compound, space group, theory, result
Hf3Ir2RhAl3, P-62m, GGA-PBEsol, density of states within about 0.2 eV of the Fermi energy 0.488 states/eV per atom
PtAgF₆, R3̄, MS1, density of states within about 0.4 eV of the Fermi energy 0.689 states/eV per atom